Simulation summary

BiTeCl, sheet, -0.8% uniaxial strain along a shortest lattice vector by SCAN (remark: doubtful) -> electron affinity 4.05 eV
ordered Mg0.5Cd0.5Cl2, nanosheet by r2SCAN meta-GGA -> electron affinity 3.35 eV